Crystal; Symmetry; Case; Method; Remark; Result
BaZrS2F2; P4mm, No. 99; -; SevenNet-0 (machine-learned potential); without LO-TO splitting; highest phonon wavenumber at q = 0 (without LO–TO splitting) 397 cm^-1
NbCo2Cu; P3m1, No. 156; -; DFT (PBE); -; magnetic moment per atom 0.75 μB per atom
W2TiN3; P-6m2; -; SevenNet-0 (machine-learned potential); -; average volume per atom 10.3 Å³/atom
ordered Ta0.5Nb0.5P; C2, No. 5; -0.5% (010) biaxial strain; DFT (PBE); -; "strain energy per atom 1.032 meV/atom; ⟨σ∥⟩ (tension positive) -1.941 GPa"